DFT results

Compound, Space group, experiment, Method, Remark, Bulk modulus [GPa]
Cd12 Mo1, "Im-3, no. 204", -, MACE-MPA-0 (machine-learned potential), -, 52
Cd1 Te4 Zn3, "I-42m, no. 121", -, PET-OMAD-S+D3(BJ) (machine-learned potential), -, 51
B6 Mo2 Sc1, "P6/mmm, no. 191", -, HSE12, -, 292
Cu8 Ru1, "I4/mmm, no. 139", -, GFN1-xTB (tight binding), -, 78
Cr1 Hf4 N4 V1, "Cm, no. 8", -, MACE-MPA-0 (machine-learned potential), -, 212
wurtzite HgS, P63mc, "HgS (cinnabar): bulk modulus = 19.4 GPa (isothermal, powder XRD)", PET-OMat-S (machine-learned potential), -, 50
Ag7 Ni1, "C2/m, no. 12", -, SevenNet-0 (machine-learned potential), -, 99
Hf4Fe4Cu2Rh2AlIn3, Fmm2, -, PET-OMat-S (machine-learned potential), not the ground state, 144